[r2SCAN + SOC] GaAsO4 [C222_1]: valence spin splitting = 0.00 meV, conduction spin splitting = 0.00 meV